DFT results

At the rVV10 level, a two-dimensional (2D) nanosheet of lead monoselenide shows a CBM depth below vacuum of 3.43 eV.

According to GGA-PBEsol, zirconium disulphide (P2_1/c, No. 14) (-1.2% (001) biaxial strain) has a hole conductivity effective mass (directional harmonic mean) of 0.418 mₑ, an energy relative to the unstrained structure of 2.559 meV/atom and an average in-plane normal stress (+ tensile, − compressive) of -1.659 GPa.

At the HSE06@PBE level, InGaAl2N4 (P-42m, No. 111) (+3% (100) biaxial strain) shows a computed electronic band gap of 2.94 eV.

At the SevenNet-0 (machine-learned potential) level, ErZrC2 (R-3m, No. 166) shows a bulk modulus B0 of 184 GPa.

At the GGA-PBE level, InGaAlN3 (P3m1) (-1.5% biaxial strain in the (0001) plane) (remark: doubtful) shows a hole conductivity effective mass (directional harmonic mean) of 0.386 mₑ.

According to r²SCAN, GaAlPSb (Pmm2) has a polycrystalline longitudinal elastic wave velocity vl of 5.418 km/s, a polycrystalline transverse sound velocity of 3.144 km/s and a Debye temperature (elastic) of 357.6 K.

According to HSE06@PBE, ZnSnO2 (P4mm, No. 99) has a computed electronic band gap of 2.19 eV.

At the PBE+D3(BJ) level, SnMgO2 (Pm, No. 6) (P = 16 GPa) shows a hole conductivity effective mass (directional harmonic mean) of 3.175 mₑ.